First-principles data

Zn$_{2}$AuPd$_{8}$(001) surface (C2/m), 11.8 Å film by PBEsol => work function 4.8 eV
BaRh2GaAs (I4mm), Al substituting for Ga, 1 in 5 by PET-MAD-S 1.6 (machine-learned potential) => substitution energy E$_{sub}$ 0.0 eV
Be2SnSiAs4 (I-4) by HSE06 => formation energy per atom -0.3 eV per atom
Sr$_{2}$GeO$_{4}$(010) surface (Fddd), 13.0 Å film by OFR2 => calculated E$_{gap}$ 2.7 eV
Ni$_{4}$PtMo (F$\bar{4}$3m), neutral Mo-on-Ni antisite (MoNi), 24-atom cell, from the pure elements by r2SCAN => ΔE$_{f}$ 0.8 eV
CoMnGe (P31m), neutral vacant Co site (VCo), 27-atom cell, from the pure elements by r2SCAN (remark: doubtful: it relaxed to a cell whose proportions differ from the given one's by over 8%) => ΔE$_{f}$ 0.6 eV
MgYAgAu (I4/mmm) by HSE12s => D(E) averaged from about 0.4 eV below to about 0.4 eV above E$_{F}$ 0.453 states/eV per atom, maximum zone-centre phonon frequency ω$_{max}$ of the modelled cell 210.7 1/cm, alloy formation enthalpy from the P4/mmm parent compounds MgYAu$_{2}$ and MgYAg$_{2}$ -10.51 meV per atom
Ga$_{3}$Cs$_{2}$ (I4/mmm) by WC => calculated E$_{gap}$ 0.0 eV
Nb$_{5}$Ti(100) surface (Cmmm), 9.2 Å film by HSEsol => calculated E$_{gap}$ 0.0 eV
FeC6N6H8O2 (C2/m) by HISS (remark: doubtful) => calculated widest gap in the density of states around E$_{F}$ 4.551 eV
Ba2HfTe4 (P21/m), neutral Hf vacancy, 28-atom cell by PBEsol+SOC (remark: doubtful: the moment doesn't fit the electron count, so bands are partly filled on this k-mesh) => net magnetic moment of the simulation cell (spin only) 0.528 μ_B, largest local magnetic moment (spin contribution) 0.125 μ_B, largest single-atom μ$_{orb}$ (magnitude) 0.065 μ_B
VZrTe$_{4}$ (P2/m), 2D sheet, 1 layer by r2SCAN+rVV10 => work function 5.2 eV
NiCdRb2F6 (Fm-3m) by LMBJ (remark: not the ground state) => magnetic moment 0.2 μB per atom
Ga$_{2}$Zr$_{2}$Hf (P4/mbm) by r2SCAN => volume per atom 20 A^3/atom
B19 RhMo(001) surface (Pmma), 9.6 Å film by SevenNet-l3i5 (machine-learned potential) => γ$_{surf}$ 1.9 J/m^2
CuPt$_{5}$P (P4/mmm), neutral N interstitial (N$_{\mathrm{i}}$), 28-atom cell, from the pure elements by PET-OMAD-S (machine-learned potential) => ΔE$_{f}$ 2.1 eV